First-principles data

Calculations on Y2Ga2Sn (P4/mbm) with r2SCAN yield an average interband ε₂ between 800 and 2500 nm of 43. Calculations on InSiSe3 (C2/m) with r2SCAN+rVV10 yield a shear modulus μ of 10.3 GPa, a Young's modulus E of 27.4 GPa, a transverse contraction ratio of 0.32, a theoretical density of 4.98 g/cm³, a K of 19.8 GPa and a universal anisotropy factor A_U of 21. With r2SCAN + SOC, we obtain for Fr5KH6 (C2/m) a valence-band spin splitting of 0.00 meV, a valence-band spin-splitting strength α_v of 0.00 eV Å, a magnitude of the conduction-band spin splitting of 0.00 meV and a linear spin-splitting coefficient of the conduction band of 0.00 eV Å. Calculations on C2H4AlCl4Cu (Pna2_1) with HSE06 yield a theoretical band gap E_g of 5.37 eV. Calculations on La3Cu4Zn7 (C2/m) with r2SCAN yield an occupation n_3d per Zn atom of 10 and a barycentre of the filled part of the Zn 3d band referenced to the Fermi energy of -7.38 eV. Calculations on K2CuH3 (Cmce) with r2SCAN yield an average Bader charge of K of 0.77 e, an average Bader charge of Cu of 0.15 e and an average Bader charge of H of -0.56 e. Calculations on HfNiCu (I4mm) with r2SCAN yield an ε′(633 nm) of 15 and an imaginary part of the dielectric constant at a wavelength of 633 nm of 14. Calculations on Ni5IrCu2 (Immm) with r2SCAN yield a shortest Cu–Cu distance of 2.51 Å, a shortest Ni–Ir bond length of 2.51 Å and a shortest Ni–Ni distance of 2.51 Å. With r2SCAN, we obtain for Sr2ZnInO5 (Cmc2_1) a theoretical E_g (direct) of 0.55 eV. Calculations on Sr2AuIn (P4/mmm) with r2SCAN yield a stiffness coefficient c11 of 57.7 GPa, a stiffness coefficient c12 of 21.1 GPa, a stiffness coefficient c13 of 29.8 GPa, a stiffness coefficient c33 of 50.1 GPa, a stiffness coefficient c44 of 24.0 GPa and a stiffness coefficient c66 of 22.6 GPa. Calculations on CuGa2O4 (I4_1/amd) with r2SCAN+U yield a V/N of 10.2 Å^3/atom. With r2SCAN, we obtain for HfNbIn2 (P4/mmm) a mean Hf Bader volume of 16.7 Å^3, a mean Nb Bader volume of 19.8 Å^3 and a mean In Bader volume of 22.4 Å^3. Calculations on Ba12Pt5Au (C2/m) with r2SCAN+rVV10 yield an occupation n_5p per Ba atom of 6.0, a barycentre of the filled part of the Ba 5p band referenced to the Fermi energy of -14.22 eV, an occupation n_5d per Pt atom of 9.5, a barycentre of the filled part of the Pt 5d band referenced to the Fermi energy of -3.03 eV, an occupation n_5d per Au atom of 9.8 and a barycentre of the filled part of the Au 5d band referenced to the Fermi energy of -4.97 eV. With r2SCAN, we obtain for Tl4Pa3NpO12 (Im-3m) a VB1–VB2 splitting in the spin channel of the VBM of 0.40 eV. Calculations on RbTlBeBr4 (P21/m) with r2SCAN + SOC yield a valence-band spin splitting of 0.00 meV, a valence-band spin-splitting strength α_v of 0.00 eV Å, a magnitude of the conduction-band spin splitting of 0.00 meV and a linear spin-splitting coefficient of the conduction band of 0.00 eV Å. With r2SCAN, we obtain for HfCuGe (I4/mmm) a V/N of 15.9 Å^3/atom. Calculations on LaMgZn4 (P6/mmm) with r2SCAN yield a main component V_zz of the EFG tensor at La of -3.45 ×10²¹ V/m², a quadrupole asymmetry parameter for lanthanum of 0.00, a size of the La NMR quadrupolar coupling C_Q of 17.2 MHz, a highest La NQR frequency of 3.68 MHz, a main component V_zz of the EFG tensor at Mg of -0.32 ×10²¹ V/m² and a quadrupole asymmetry parameter for magnesium of 0.00. Calculations on Rb2Al2Si3O10 (Fdd2) with r2SCAN yield a shear modulus μ of 23.1 GPa, a Young's modulus E of 55.3 GPa, a transverse contraction ratio of 0.20, a theoretical density of 2.97 g/cm³, a K of 30.0 GPa and a universal anisotropy factor A_U of 1.1. Calculations on C3H7NS (P212121) with HSE06 yield a theoretical E_g (direct) of 3.83 eV and a theoretical energy gap including spin-orbit interaction of 3.80 eV. Calculations on TlMgPuBr6 (P-31c) with r2SCAN+rVV10 yield an in-plane electron effective mass m*_ab of 32 m_0. Calculations on ScCoCuAl (F-43m) with r2SCAN yield a DOS at the Fermi level of 0.44 per eV per atom. With r2SCAN, we obtain for NbV (Pm-3m) an optical absorption per unit volume of a small spherical particle in water between 400 and 700 nm of 11 μm²/μm³ and an optical absorption per unit volume of a small spherical particle in water between 700 and 1350 nm of 4.9 μm²/μm³. With r2SCAN+U, we obtain for Li8Mn2Pa2O11 (P1) a K/G of 1.84, a longitudinal sound velocity of 4.93 km s⁻¹, a shear sound velocity of 2.76 km s⁻¹, an average acoustic velocity of 3.08 km s⁻¹, a Debye temperature θ_D of 410 K and a minimum lattice contribution to the thermal conductivity of 1.2 W/mK. With r2SCAN+rVV10, we obtain for CsSnSbS3 (P2_1/m) a mean Cs Bader volume of 35.2 Å^3, a mean Sn Bader volume of 25.0 Å^3, a mean Sb Bader volume of 23.6 Å^3 and a mean S Bader volume of 29.9 Å^3. Calculations on Nb2Ni2GeSi (Pmc2_1) with r2SCAN yield an average interband ε₂ between 800 and 2500 nm of 30. Calculations on Cs2HfI4Br2 (C2/m) with r2SCAN+rVV10 yield a shortest Hf–Br bond length of 2.58 Å, a shortest Hf–I bond length of 2.86 Å and a shortest Cs–Br bond length of 3.77 Å. With r2SCAN, we obtain for Ca6Ag16N (Im-3m) a mean Ca Bader volume of 14.8 Å^3, a mean Ag Bader volume of 22.3 Å^3 and a mean N Bader volume of 23.0 Å^3. With r2SCAN, we obtain for Ca4Au5Si2 (P2/m) a V/N of 22.3 Å^3/atom. Calculations on AgAu3Sn (Cmcm) with r2SCAN yield an unscreened free-electron (Drude) plasma energy of 6.00 eV, a smallest principal Drude plasma energy ħω_p of 5.28 eV, a negative of the ratio of the real to the imaginary part of the permittivity at 633 nm of 0.84, an α_s (opaque sample) of 27 %, a light transmittance τ_v of a 10 nm layer of 22 % and a width of the photon-energy range with hyperbolic dispersion of 0.00 eV. Calculations on C14H13BrHgI2N4 (P-1) with r2SCAN+rVV10 yield an occupation n_5d per Hg atom of 9.9, a VBM-referenced center of mass of the occupied Hg 5d partial DOS of -5.49 eV, an occupation n_2p per C atom of 2.7, a VBM-referenced center of mass of the occupied C 2p partial DOS of -4.98 eV, an occupation n_2p per N atom of 3.4 and a VBM-referenced center of mass of the occupied N 2p partial DOS of -4.83 eV. With r2SCAN+rVV10, we obtain for CsK2As (Fm-3m) a mean Cs Bader volume of 37.5 Å^3, a mean K Bader volume of 22.0 Å^3 and a mean As Bader volume of 55.5 Å^3. Calculations on CaPdGa (P-62m) with r2SCAN yield a size of the Ga NMR quadrupolar coupling C_Q of 10.7 MHz and a highest Ga NQR frequency of 6.11 MHz.